DFT-r2SCAN predicts that the S atom at a Σ9 [11̄0] asymmetric tilt boundary with (111)/(1̄1̄5) boundary planes in fcc Cu (substitutional at a Cu site 2.4 Å from the GB plane, one solute per 1.00 nm²) (remark: this method missed its lab check) has a segregation energy from a substitutional site in bulk Cu (negative if bound) of -0.39 eV.